Calculated properties

When a surface Zr atom (bonded to 6 O, and to O of the adsorbate; 1.4 Å below the adsorbate-free surface's top heavy atom; one of 3 alike) beside intact adsorbed dicobalt hexacarbonyl tert-butylacetylene on clean monoclinic ZrO2(-111) slab (coverage 0.75 per nm²) is calculated with r2SCAN ΔSCF on r2SCAN+rVV10 geometries (remark: its lab check passed, but had no case like this; its calibration, in a metal, may not carry over; at best metastable, as a reacted form is lower; less sure, as electrons probably drifted into a level that the hole pulls down; less sure for a transition metal in a compound), the binding energy E_b of the zirconium 3d5/2 level with respect to the vacuum level of the surface without adsorbates (calibrated to one measured line) is 186.78 eV.